Computed values

| Crystal | Symmetry | Method | Remark | Mixing energy relative to NbPtAl₂ and TaPtAl₂ in the P4/mmm structure [meV/atom] |
|---|---|---|---|---|
| intermetallic Ta₂NbPt₃Al₆ | No. 65 | hybrid DFT (HSE06) | doubtful: the cell and its end members may not have kept one structure | 0.676 |